DFT results

According to rev-vdW-DF2, a layer of atomic F on the Rh(111) surface (θ_F = 10.6 atoms/nm²) (remark: this method missed its lab check on pure metals) has a mean adsorption energy per F atom (F taken from gaseous HF minus ½ H2, negative if exothermic) of 0.27 eV.

At the rev-vdW-DF2 level, a layer of atomic F on the W(110) surface (θ_F = 5.3 atoms/nm²) (remark: this method missed its lab check on pure metals) shows a mean adsorption energy per F atom (F taken from gaseous HF minus ½ H2, negative if exothermic) of -1.29 eV.